Computed values

[GGA-PBEsol] tetragonal barium tungsten oxide, point defect Hf_W, 1/8 substitution: substitution energy E_sub = 3.01 eV
[HSE] Al9CuMo2 (space group P312, #149), neutral point defect v_Al (site 3 of 4), 36-atom cell, μi = μi(pure element) (remark: doubtful: it includes the strain energy of another functional's geometry): defect formation energy = 2.26 eV
[HSE] Pd6La2B (space group R-3m, #166): N(E) within ~0.2 eV of EF = 0.217 states/eV per atom
[r²SCAN] CdNa2STe (space group P3m1, #156), (11-20) face, 11.4 Å thin film: surface energy σ = 0.39 J m⁻²
[vdW-DF3-opt1] VPt3Zn2 (space group P4/mmm), (101) surface, 10.7 Å film (remark: doubtful: it includes the strain energy of another functional's geometry): surface energy σ = 2.16 J m⁻²
[HISS] CuAgF3 (space group Pnma, #62), (100) face, 11.1 Å thin film (remark: doubtful: the cells may differ in a second way, such as a distortion that only some of them made, so their differences needn't come from the stated change): theoretical bandgap = 3.98 eV
[r²SCAN] Ta2Co (space group I4/mcm), Na substituting for Ta, 1 in 16: lattice constant a = 6.075 Å, lattice parameter c = 4.999 Å, mean dopant-site bond length (CN = 15) = 2.999 Å, change in average atomic volume = 0.532 %
[GGA-PBEsol] LuCa2SbO6 (space group R-3, #148): K0 = 142 GPa
[PET-OMat-S (machine-learned potential)] Pd2K4H6BrCl (space group Imm2, #44): K0 = 11 GPa
[r²SCAN] Al5Ga2P7 (space group Imm2, #44), point defect Ni_Ga, 1/4 substitution (remark: doubtful: the moment doesn't fit the electron count, so bands are partly filled on this k-mesh): net μ_spin per cell = 1.667 Bohr magnetons, maximum site-projected spin moment = 0.934 Bohr magnetons
[LDA] SnGe5 (space group C222_1, #20), point defect Ga_Ge (site 2 of 4), 1/20 substitution: substitution energy E_sub = 0.08 eV
[r²SCAN] PtCu3Al (space group R3m), neutral Pt-on-Al antisite, 35-atom cell, from the pure elements (remark: doubtful): defect formation energy = -1.63 eV
[WC] AlCu2Ta (space group P4mm, #99) (remark: doubtful: it includes the strain energy of another functional's geometry): formation energy per atom = -0.13 eV/atom
[GGA-PBEsol] PtMg4Si2 (space group R-3m, #166), (11-20) face, 11.0 Å thin film: surface energy σ = 0.98 J m⁻²
[HSE] InSbSnS (space group R3m), (11-20) surface, 4.8 Å film: ionization energy = 5.30 eV
[r²SCAN] half-Heusler IrTaGe, (110) face, 6.3 Å thin film: workfunction = 4.44 eV
[PET-MAD-S 1.6 (machine-learned potential)] YAgSSe (space group P21): formation energy per atom = -1.52 eV/atom
[r²SCAN] BiAuOS (space group Cmme, #67): mean atomic volume = 18.5 A^3/atom
[r²SCAN] Al3Ga2PdMg3 (space group P-62m, #189), (10-10) face, 17.8 Å thin film: mean nearest-neighbour distance = 2.636 Å, film thickness (nucleus to nucleus) = 16.30 Å, minimum nearest-neighbour distance = 2.539 Å
[HSE] Al2VTi (space group I4/mmm, #139), (100) face, 11.6 Å thin film: N(E) within ~0.2 eV of EF = 0.487 states/eV per atom
[HSE] CdPb5S3Se3 (space group Pmm2, #25), neutral point defect v_Pb (site 4 of 5), 24-site supercell: theoretical maximum gap around the Fermi energy = 0.889 eV, theoretical occupied-unoccupied gap = 0.000 eV
[HISS] In2AuPd8 (space group C2/m, #12), (100) face, 13.4 Å thin film: theoretical bandgap = 0.00 eV
[LDA] CrMo (space group Pm-3m, #221), (110) face, 10.5 Å thin film: workfunction = 4.93 eV
[GGA-PBEsol] NbHf2Ge (space group P4/mmm, #123): N(E) within ~0.2 eV of EF = 0.736 states/eV per atom, mean carrier speed at the Fermi energy = 3.542 10⁵ m/s, Voigt–Reuss–Hill shear modulus = 54.75 GPa, VRH Young's modulus = 145.5 GPa, elastic modulus C11 = 189.4 GPa, elastic modulus C12 = 142.7 GPa
[HSE] MgZr2Ti (space group P4/mmm): N(E) within ~0.2 eV of EF = 0.597 states/eV per atom
[HSE] AlTi2C (space group R3m, #160), (11-20) face, 7.6 Å thin film: workfunction = 2.98 eV
[r²SCAN] PtBiSe (space group P213), (001) surface, 6.4 Å film: surface energy σ = 0.50 J m⁻²
[GGA-PBEsol] Ru2Ta (space group I4_1/amd, #141): K0 = 288 GPa
[HSE] TiZr2HfN4 (space group P-6m2, #187): theoretical bandgap = 0.00 eV
[r²SCAN] ZnKP (space group P6_3/mmc, #194), point defect Se_P, 1/8 substitution (remark: doubtful): net μ_spin per cell = 0.444 Bohr magnetons, maximum site-projected spin moment = 0.026 Bohr magnetons
[HSE] Sn2GeSiO8 (space group Imm2, #44), neutral point defect O_i, 36-atom cell, μi = μi(pure element): defect formation energy = 2.46 eV
[HSE] Ga2IrBa (space group P6_3/mmc, #194): N(E) within ~0.4 eV of EF = 0.564 states/eV per atom